Crystal; Space group; Theory; Remark; Heat of formation [eV atom⁻¹]
Ga2NP; P3m1; PBEsol; -; -0.24
La2PtGeO6; R-3, no. 148; PBEsol; -; -2.23
Mg3V2As3; R32, no. 155; LDA; doubtful: it includes the strain energy of another functional's geometry; -0.03
Ti2RhAl; P4/mmm, no. 123; PET-OMat-S (machine-learned potential); -; -0.53
ordered Si0.5Ge0.5; Pmc21, no. 26; PBE; -; 0.02
CoPtNi2; Pmmm, no. 47; WC; doubtful: it includes the strain energy of another functional's geometry; -0.01
B5N2Sb2As; C2, no. 5; PET-MAD-S 1.6 (machine-learned potential); -; 0.33
LiSbF4; R-3m; SevenNet-0 (machine-learned potential); -; -2.37